## CaHgMo2O8 (space group I-4)
the study of doping limits (r2SCAN, against HSE06's band edges) results
VBM-referenced Fermi energy at the hole-doping limit: 1.55 eV
n-type Fermi-level pinning position below the conduction band edge: 0.25 eV

## monoclinic LiYbYWO6 (space group P21, no. 4), (011) face
DFT (r2SCAN) results
remark: may be polar
E_surf: 1.02 J/m²

## monoclinic LaBi6SbS12 (space group P21/m, no. 11)
r2SCAN+rVV10 results
mass per unit volume: 6.29 g/cm³
energy above the convex hull of competing phases: 16 meV/atom
energy of cohesion: 3.65 eV atom⁻¹

## ScAlW3O12 (space group P213)
DFT (r2SCAN) results
flatness of the Wulff polyhedron: 1
particle elongation (Gibbs–Wulff construction): 1